ordered Ga₀.₂₅Al₀.₇₅N (I4̄2m, no. 121)
functional: DFT (PBE)
remark: doubtful
hole effective mass mh* harmonically averaged over directions: 0.607 m_e

NaNCO (R3m, no. 160), +0.75% biaxial strain in the (0001) plane
functional: DFT (r2SCAN)
hole effective mass mh* harmonically averaged over directions: 2.358 m_e
E_strain: 0.092 meV/atom
average in-plane normal stress (+ tensile, − compressive): 0.350 GPa

rutile magnesium fluoride (P4₂/mnm, no. 136), at 2 GPa
functional: PBE+D3(BJ)
hole effective mass mh* harmonically averaged over directions: 2.789 m_e

wurtzite boron phosphide, +2.4% biaxial strain in the (11-20) plane, other dimensions held
functional: GFN1-xTB (tight binding)
hole effective mass mh* harmonically averaged over directions: 0.285 m_e
E_strain: 17.59 meV/atom
average in-plane normal stress (+ tensile, − compressive): 9.297 GPa